First-principles data

MgPb2Sn2S5 (R3m) was studied in PET-OMat-S (machine-learned potential), where its mean atomic volume equals 24.3 Å³/atom.